Simulation summary

LaCO (space group #12) was studied in r2SCAN+rVV10, where its shear modulus of elasticity equals 25 GPa and its Young modulus equals 68 GPa.